{"formula": "model 2 of the a-SiO2/a-InGaZnO4 interface with a nearby oxygen vacancy", "case": "6.6 Å deep in a-InGaZnO4, measured from interface 1", "xc": "TASK", "remark": "one site in one model; shallow levels aren't counted; a nearby site is lower; a lower state of another sort isn't counted; a lower structure may be missing", "lowest-formation-energy charge state with the Fermi level at the valence band edge of amorphous InGaZnO4 [e]": 2, "stable charge state at the CBM of amorphous InGaZnO4 [e]": 0.00}
{"formula": "V_O with added N near the a-Al2O3/a-InGaZnO4 interface", "case": "0.4 Å deep in a-Al2O3, measured from interface 2", "xc": "TASK", "remark": "one site in one model; shallow levels aren't counted; includes a wider rearrangement of the stack", "lowest-formation-energy charge state with the Fermi level at the valence band edge of amorphous InGaZnO4 [e]": 4, "stable charge state at the CBM of amorphous InGaZnO4 [e]": -1}